{"formula": "CsPbBr3 (cesium lead bromide)", "sg": "Cmcm, no. 63", "xc": "HSEsol", "magnetization M [μB per atom]": 0.00}
{"formula": "Rb2CaMnF6 (rubidium calcium manganese fluoride)", "sg": "Fm-3m, no. 225", "xc": "DFT-r2SCAN", "E_f [eV per atom]": -3.36}
{"formula": "Al2SiC3", "sg": "P63mc, no. 186", "xc": "DFT-PBE", "mass density [g cm⁻³]": 3.02, "E_hull (compound itself excluded from the hull) [meV per atom]": 321, "E_coh per atom [eV per atom]": 5.64}
{"formula": "W2FeCoSi2 (tungsten iron cobalt silicide)", "sg": "Ama2, no. 40", "xc": "DFT-r2SCAN", "shear elastic modulus [GPa]": 149.9, "Young's modulus [GPa]": 378}
{"formula": "ScNiAs (scandium nickel arsenide)", "sg": "P-62m, no. 189", "case": "compare: structure", "xc": "BEEF-vdW", "BEEF-vdW formation energy [eV per atom]": -0.946, "BEEF-vdW ensemble standard deviation of the formation energy [eV per atom]": 0.129, "ensemble spread of the energy difference from the lower-energy structure in the trial report [meV per atom]": 5, "ensemble fraction with E < E(lower structure reported in the trial) [%]": 0.0}
{"formula": "Mn-Bi compound Mn3Bi2", "sg": "Ibam, no. 72", "xc": "PBE with spin-orbit coupling in second variation", "orbital moment at the site with the largest magnetic moment (PBE) [Bohr magnetons]": 0.090}
{"formula": "Ca3Zn2Si4 (calcium zinc silicide)", "sg": "P-62m, no. 189", "xc": "DFT-r2SCAN", "E_f [eV per atom]": -0.52}
{"formula": "Mg(OH)2·H2O", "sg": "P1, no. 1", "xc": "r2SCAN+rVV10", "magnetization M [μB per atom]": 0.00}
{"formula": "brownmillerite-type Ca2Al2O5", "xc": "DFT-HSE06", "V/N [Å³ per atom]": 11.3}
{"formula": "CrHfF6 (chromium hafnium fluoride)", "sg": "P-1, no. 2", "xc": "r2SCAN+U", "mass density [g cm⁻³]": 4.56, "E_hull (compound itself excluded from the hull) [meV per atom]": 32}
{"formula": "KPdO2(NO3)", "sg": "P3", "xc": "r2SCAN+rVV10", "mass density [g cm⁻³]": 3.68, "E_hull (compound itself excluded from the hull) [meV per atom]": 45, "E_coh per atom [eV per atom]": 3.89, "density of states at the Fermi level [per eV per atom]": 0.22}
{"formula": "Li8GaGe (lithium gallium germanide)", "sg": "R-3m, no. 166", "xc": "DFT-r2SCAN", "mass density [g cm⁻³]": 2.06, "E_hull (compound itself excluded from the hull) [meV per atom]": 8, "E_coh per atom [eV per atom]": 2.19, "density of states at the Fermi level [per eV per atom]": 0.23}